{"compound": "V3MnO4", "space_group": "I4/mmm", "method": "r2SCAN+U", "enthalpy of formation [eV atom⁻¹]": -2.08}
{"compound": "AlGaBi2O6", "space_group": "Cm", "method": "r2SCAN+rVV10", "ρ [g/cm³]": 8.25, "energy above the lowest-energy combination of other phases [meV/atom]": 33, "cohesive energy (E_coh) [eV atom⁻¹]": 4.90}
{"compound": "AgIrMg2", "space_group": "Fm-3m", "method": "r2SCAN meta-GGA", "enthalpy of formation [eV atom⁻¹]": -0.29}
{"compound": "NiCs2O3", "space_group": "Cmcm", "method": "r2SCAN meta-GGA", "computed minimum direct energy gap [eV]": 0.57}
{"compound": "CuPSe", "space_group": "C2/c", "method": "r2SCANh", "computed band gap Eg [eV]": 1.08}
{"compound": "Sn4Rh", "space_group": "C2/m", "method": "r2SCAN meta-GGA", "cell volume per atom [Å³/atom]": 24.4}
{"compound": "LuPrO3", "space_group": "Cmcm", "system": "gap: HSE06, wavelength: 589, thickness: 500", "method": "PBE with independent particles and HSE06's gap", "ion-clamped dielectric constant within the independent-particle approximation (IPA)": 4.46}
{"compound": "MoRuP", "space_group": "Pnma", "system": "no spin", "method": "r2SCAN meta-GGA", "K0 [GPa]": 283}
{"compound": "Bi3SeS2I3", "space_group": "P31m", "method": "r2SCAN+D4", "cell volume per atom [Å³/atom]": 33.9}
{"compound": "NiTeO4", "space_group": "Pnc2", "method": "r2SCAN+U", "maximum atomic magnetic moment μ_max [μB]": 1.70, "volume magnetization μ0M [T]": 0.00, "energy gain of the FM state over the most stable alternative spin configuration [meV per magnetic atom]": -13}
{"compound": "MgCN2", "space_group": "Pnma", "method": "PBEsol, harmonic", "PBEsol frequency of the lowest zone-center optical mode (imaginary given as negative) [cm⁻¹]": 108, "ω_max(Γ) (PBEsol, no NAC) [cm⁻¹]": 2111, "minimum phonon wavenumber over wave vectors that double the unit cell (DFT-PBEsol, negative when imaginary) [cm⁻¹]": 61, "PBEsol minimum phonon frequency ω_min (negative if imaginary, otherwise set to 0) [cm⁻¹]": 0, "highest phonon frequency calculated with PBEsol [cm⁻¹]": 2212, "PBEsol mean phonon frequency ⟨ω⟩ [cm⁻¹]": 582}
{"compound": "RuGaNi3ZnO8", "space_group": "R3m", "method": "r2SCAN+U", "cell volume per atom [Å³/atom]": 10.4}